DFT results

crystal & functional & remark & result \\
\hline
Zr(0001) on an A-type sesquioxide-structured La$_{2}$O$_{3}$(0001) substrate & r²SCAN+rVV10 with HSE06 band edges & - & φ$_{Bn}$ 1.07 eV \\
Tl(0001) on LaScO3(100) (orthorhombic perovskite structure) & r²SCAN+rVV10 with HSE06 band edges & - & φ$_{Bn}$ 2.36 eV \\
Fd-3m NdMg2(100) on P-4m2 AlInAs2(100) [zincblende (110)] & r²SCAN+rVV10 with HSE06 band edges & this method failed a lab check: a barrier's change between two metals on one substrate; 4f levels left out & φ$_{Bn}$ 0.47 eV; φ$_{Bp}$ 0.93 eV \\
GaSb(001)/HfMo$_{2}$ interface & r²SCAN with HSE06 band edges & this method failed its lab check & φ$_{Bn}$ 0.35 eV; φ$_{Bp}$ 0.19 eV \\